We ran r2SCAN on r2SCAN+rVV10 geometries on a surface Hf atom (bonded to 6 O, and to F of the adsorbate; 1.9 Å below the adsorbate-free surface's top heavy atom) beside intact adsorbed CF4 on monoclinic HfO2(-111) hydroxylated to 2.3 bridged and 2.3 terminal OH groups/nm² (adsorption density 0.76 nm⁻²) and found that its net Bader charge of the hafnium atom in the ground state is 2.64 e and its Bader atomic charge q(Hf) in the core-hole final state, hole charge counted is 2.78 e.